Computed values

1. Pt2ZrAl [P63/mmc], (0001) surface: DFT (r2SCAN) γ_surf 2.0 J m-2